Calculated properties

gaseous SnCl4(py), name: tetrachloro(pyridine)tin by G0W0@ωB97X-D3(BJ)//ωB97X-D3(BJ) (remark: not checked against measurements) => binding energy of occupied level 8 (counted from the highest, with levels of like energy grouped) 13.2 eV, binding energy of occupied level 9 (counted from the highest, with levels of like energy grouped) 13.5 eV, binding energy of occupied level 10 (counted from the highest, with levels of like energy grouped) 14.2 eV, binding energy of occupied level 11 (counted from the highest, with levels of like energy grouped) 15.1 eV, binding energy of occupied level 12 (counted from the highest, with levels of like energy grouped) 15.4 eV, binding energy of occupied level 13 (counted from the highest, with levels of like energy grouped) 16.1 eV
amorphous mixed oxide of indium, gallium and zinc in the atomic proportions 1:3:6, Zn atom (bonded to 4 O at 1.93 to 1.98 Å), quenched, defect-free, sample ID 6 by r2SCAN (remark: such values missed their lab check; a learned potential made the glass) => quadrupole coupling C_Q of ⁶⁷Zn -15.6 MHz, field-gradient asymmetry η 0.49
V_O–2H complex near the o-Hf0.5Zr0.5O2(100)/a-Al2O3 interface, z = 0.0 Å into amorphous Al2O3, with z = 0 at interface 1 by HSE06 (remark: one site in one model; the passivant doesn't stay bonded at the defect; its depth differs with its charge; this method missed its lab check) => isotropic Hf-177 hyperfine coupling of the atom with the most spin (charge state +3) 234.3 MHz
a-ZnSnO3, reaction Sn-O + HF → Sn-F + H-O of one molecule with one Sn-O bond, 3-bond average, typical sites by r²SCAN+rVV10 (remark: this method missed its lab check on reaction energies; a learned potential made the glass; the search is unsure in glasses with a metal; many such bonds gave no path; at some sites the attacked bond doesn't fully break; at some sites it includes a lasting rearrangement of the glass) => reaction energy (from the free gas and the empty glass, negative if favourable) -0.44 eV
Al(iPr-amd)(CH3)2 adsorbed on Co(0001), iPr-amd: N,N'-diisopropylacetamidinate by rev-vdW-DF2 (remark: some starts fell apart, so it may be short-lived) => longest Al-C bond length within the adsorbate 2.36 Å, longest C-C bond length within the adsorbate 1.53 Å, Al-N bond length within the adsorbate 1.94 Å, longest C-N bond length within the adsorbate 1.46 Å
amorphous oxide of In and Ga in the atomic ratio 1:2, O atom (bonded to 3 Ga; 2.79 Å from the defect) at an O vacancy holding one H (charge +1; as H on metal; the missing O was bonded to 3 Ga; nearest metals Ga at 1.7 Å, Ga at 1.9 Å, Ga at 2.2 Å, In at 3.2 Å and Ga at 3.7 Å) by HSE06 on r²SCAN geometries (remark: such values missed their lab check; a learned potential made the glass; includes a lasting rearrangement of the glass) => quadrupole coupling C_Q of ¹⁷O 6.81 MHz
hydroxylated α-Al2O3(0001), with 15.3 bridging OH per nm², surface O atom (bonded to H and 2 Al, and to Zr of the adsorbate; level with the adsorbate-free surface's top heavy atom) beside the adsorbed product of the step O-H* + O-Zr(C5H5)(NMe2)2* → (O)2Zr(C5H5)(NMe2)* + HNMe2 (earlier: ZrCp(NMe2)3 binds at O-H and loses NMe2 as HNMe2), coverage 0.73 per nm² by HSE06 ΔSCF on r²SCAN+rVV10 geometries (remark: its lab check passed, but had no case like this; the product may have lower forms) => core-level O 1s binding energy (from the vacuum level of the adsorbate-free surface, calibrated to one measured line) 536.11 eV, core-level O 1s binding-energy shift (relative to the substrate's own line) 1.96 eV
polar orthorhombic HfO2 (Pca21, No. 29), (F_{O} + Ti_{Hf}) complex, charge -1, spin 1, on the O site with 3 Hf at a mean 2.10 Å, about C1 symmetry, nucleus: Hf with 7 O at 2.06 to 2.23 Å, 3.32 Å from the atom with the most spin by DD-PBE0 on HSE06 geometries (remark: the electron may be partly the host's own) => net spin on the atom (in its Voronoi cell) 0.011 electrons
cation-codoped polar orthorhombic Hf0.5Zr0.5O2 containing Ba (6.25% of cation sites) and W (6.25% of cation sites), cell relaxed to zero stress, single Hf14Zr14Ba2W2O64 SQS, all units switched together via the tetragonal structure by r²SCAN+rVV10 (remark: the tetragonal structure is distorted) => volume per cation site (at the transition state) 34.88 Å³, calculated band gap (at the transition state) 3.03 eV
oxygen interstitial in melt-quenched amorphous InGaZnO4 (270 K/ps), at a site where it rests at charge 0 as a peroxide ion, with O bonded to Zn at 2.01 Å, Zn at 2.05 Å, In at 2.34 Å, and O bonded to Zn at 2.06 Å, Ga at 2.14 Å, Fermi level at the conduction band minimum, against ½O2 by DD-PBE0 (remark: a learned potential made the glass; not checked against measurements, and a related check on crystals missed; one site in one model; includes a lasting rearrangement of the glass) => formation energy (charge 0) 0.85 eV
CH2C(CH)O* → CH2C(C)O* + H*, Al/Cu-terminated η2-CuAl(001), axes b < c < a by rev-vdW-DF2 (remark: not checked against measurements) => reaction energy (each species adsorbed separately) 0.50 eV
inward migration of Cl at the C54-TiSi2(111) surface with Si termination, axes a < b < c, 1.5 Cl atoms/nm², from its most stable site on the surface to that 2.15 to 4.3 Å deep by r²SCAN+rVV10 on rescaled rev-vdW-DF2 geometries (remark: not checked against measurements; the clean surface is partly reconstructed; the saddle leads to a state with a displaced host atom) => overall barrier (without zero-point energy) 5.28 eV